First-principles data

Ga at the Σ3 (112)[1-10] symmetric tilt grain boundary in fcc Al, one solute atom per 0.78 nm² / r2SCAN (remark: not checked against measurements) / free-surface segregation energy from a substitutional site in bulk Al (negative if bound) (solute at its most stable site on either fracture surface) -0.45 eV